Calculated properties

Zr3Ge3N8 [R-3m] | HSE06@PBE | computed electronic band gap 2.4 eV